## Y<sub>3</sub>PSe<sub>2</sub> (No. 164)
PET-OMat-S (machine-learned potential) results
remark: without LO-TO splitting
maximum zone-center phonon frequency (no LO-TO splitting): 296 cm^-1

## Rh<sub>2</sub>Ta (No. 65), (001) in-plane biaxial strain of +0.8%
DFT-PBEsol results
remark: without LO-TO splitting
maximum zone-center phonon frequency (no LO-TO splitting): 235 cm^-1

## chlorine monofluoride (ClF) (No. 14), P = 4.5 GPa
DFT (LDA) results
remark: without LO-TO splitting
maximum zone-center phonon frequency (no LO-TO splitting): 651 cm^-1

## RhNi3 (I4/mmm)
PET-OMat-S (machine-learned potential) results
remark: without LO-TO splitting
maximum zone-center phonon frequency (no LO-TO splitting): 262 cm^-1

## VSe (P-6m2)
PET-OMat-S (machine-learned potential) results
remark: without LO-TO splitting
maximum zone-center phonon frequency (no LO-TO splitting): 272 cm^-1

## dititanium nitride (Ti<sub>2</sub>N) (No. 164), [11-20]–[1-100] shear strain: +3.6%
hybrid DFT (HSE06) results
remark: without LO-TO splitting
maximum zone-center phonon frequency (no LO-TO splitting): 622 cm^-1

## Pd<sub>2</sub>ScZn<sub>2</sub> (No. 12), in the Mg<sub>2</sub>ScPd<sub>2</sub> lattice
MACE-MPA-0 (machine-learned potential) results
remark: without LO-TO splitting
maximum zone-center phonon frequency (no LO-TO splitting): 157 cm^-1

## Bi<sub>2</sub>GeO<sub>5</sub> (No. 36), (001) in-plane biaxial strain of +1%
DFT (r2SCAN) results
remark: without LO-TO splitting
maximum zone-center phonon frequency (no LO-TO splitting): 854 cm^-1

## Nb2Mo2SSe7 (P3m1)
GFN1-xTB (tight binding) results
remark: doubtful: it relaxed to a cell whose proportions differ from the given one's by over 8%; without LO-TO splitting
maximum zone-center phonon frequency (no LO-TO splitting): 348 cm^-1

## MgPbSeS (I41md), on the lattice of MgCdSeS
DFT (r2SCAN) results
remark: without LO-TO splitting
maximum zone-center phonon frequency (no LO-TO splitting): 327 cm^-1

## PbZnP<sub>2</sub> (No. 122)
GAM results
remark: without LO-TO splitting
maximum zone-center phonon frequency (no LO-TO splitting): 308 cm^-1

## RuLaBa<sub>2</sub>O<sub>6</sub> (No. 148), uniaxial strain ε = -2% along [11-20]
PET-OMat-S (machine-learned potential) results
remark: not the ground state; without LO-TO splitting
maximum zone-center phonon frequency (no LO-TO splitting): 706 cm^-1